According to PBEsol on HSE06 geometries, Y_Ge in rutile GeO2 (charge +1, spin 1, about C2v symmetry, nucleus: Ge with 6 O at 1.79 to 1.94 Å, 1.94 Å from the atom with the most spin, mean of 2 alike) (remark: not a gapped ground state in this method) has a quadrupole coupling eQVzz/h of ⁷³Ge of 23.0 MHz and a net spin on the atom (in its Voronoi cell) of -0.006 electrons.

At the DD-PBE0 on HSE06 geometries level, a Cd_Ga-Cd_Ga pair in GaP (charge state -1, total spin 1/2, approximate point group C2v) shows a net spin on all the Cd atoms of 0.07 electrons, a net spin on all the Ga atoms of 0.06 electrons and a net spin on all the P atoms of 0.87 electrons.